DFT results

We ran DFT (r2SCAN) on the CaMnAsH (1 0 0) surface in P4/nmm (5.7 Å film) and found that its calculated E_gap is 0.0 eV.
When Zr3Ti5Au2Ag2 in Imm2 is calculated with DFT-PBEsol, the cell volume per atom is 18 A^3/atom.
We ran optB88-vdW on Mg₆La₃Zn₃AsP₈ in P6̄2m (middle pair) (remark: doubtful: it includes the strain energy of another functional's geometry) and found that its pair interaction energy (negative = attractive) is -0.001 eV.
When the (10-11) surface of SrZn2 in P6/mmm (14.2 Å film) is calculated with DFT (r2SCAN), the DOS within ~0.2 eV of EF is 0.800 states/eV per atom.
When a neutral vacant In site (Va_{In}) in ScIn in P4/mmm (32-atom cell) is calculated with DFT-PBEsol, the DOS within ~0.4 eV of EF is 0.938 states/eV per atom.
We ran hybrid DFT (HSE06) on CuBiSe2 in Pnma and found that its formation energy from the elements is -0.3 eV per atom. In experiments on CuBiSe2 (phase not stated), the formation enthalpy is -105.9 kJ/mol (298 K, EMF).
We ran hybrid DFT (HSE06) on the (110) surface of CaZn2Al2 in P4/nmm (6.2 Å film) and found that its E_vac − EF is 3.7 eV.
When Tl replacing In (Tl_{In}) (site 1 of 2) in BaIn₂O₄ in P2₁/m (1 in 8) is calculated with hybrid DFT (HSE06) (remark: doubtful: it includes the strain energy of another functional's geometry), the substitutional energy is 2.6 eV.